Ti₂GeSe in Pmma
functional: r2SCAN+rVV10
volume: 17.7 Å³/atom

W₈MoCd in C2/m
functional: DFT-r2SCAN
volume: 16.3 Å³/atom

Bi₈W₇Se₈S₁₈ in P3, ISPIN = 1
functional: r2SCAN+rVV10
volume: 24.2 Å³/atom

Ta8SnBi in P4mm
functional: r2SCAN+rVV10
volume: 20.0 Å³/atom